Computed values

Calculations on a Si atom (in C4H13N2Si; bonded to H and 2 N, and to N of the surface) of the adsorbed product of the step N-SiH2(NHtBu)* + NH2 → N-SiH(NH2)(NHtBu)* + H (earlier: SiH2(NHtBu)2 binds at N-H and loses NHtBu as tBuNH2) on β-Si3N4 (0001) with surface densities of 6.0 nm⁻² for NH2 and 6.0 nm⁻² for NH (areal coverage of 0.67 per square nanometer) with r2SCAN+rVV10 (remark: the product may have lower forms) yield a d(Si–H) of 1.49 Å, a minimum bond distance r_min(Si–N) of 1.72 Å, a max. Si-N bond distance of 1.74 Å, an adsorbate–surface Si–N bond length of 1.71 Å and a vertical distance above the highest heavy atom of the adsorbate-free surface of 1.6 Å.
With r2SCAN+rVV10, we obtain for a Si atom (in Cl2HSi; bonded to H and 2 Cl, and to 4 Cu of the surface) of reacted SiHCl3 (split into Cl2HSi (on Cu) and Cl (on Cu)) on adsorbate-free Cu (100) facet (areal coverage of 0.99 per square nanometer) (remark: other products may be lower) a d(Si–H) of 1.60 Å, a minimum bond distance r_min(Si–Cl) of 2.07 Å, a max. Si-Cl bond distance of 2.17 Å, a shortest adsorbate–surface Si–Cu distance of 2.38 Å, a d_max(Si–Cu) to the surface of 2.68 Å and a vertical distance above the highest heavy atom of the adsorbate-free surface of 1.8 Å.